First-principles data

| crystal | system | theory | remark | energy required to remove the H atom to a free neutral atom at fixed defect charge 0 [eV] | energy released on binding a free H atom with the Fermi level at the bottom of the 4H-SiC conduction band [eV] |
|---|---|---|---|---|---|
| O vacancy with added H near the interface of SiO2 on the polar faces of 4H-SiC (model 3) | 0.8 Å into the a-SiO2 from interface 1, (0001) Si face of 4H-SiC in contact with SiO2 | r²SCAN | one site in one model; its depth differs with its charge; not checked against measurements | 1.51 | 1.64 |